* SrRh2SiAs in I4mm: HSE (remark: doubtful: it includes the strain energy of another functional's geometry) ΔEf -1.03 eV/atom
* PtPd3 in P-6m2, (11-20) surface, 5.5 Å film: r2SCAN+D3(BJ)+SOC vacuum work function 5.15 eV